Calculated properties

Q: What does PBE give for WMoN2 [P-3m1]?
A: The E_form is -0.31 eV atom⁻¹.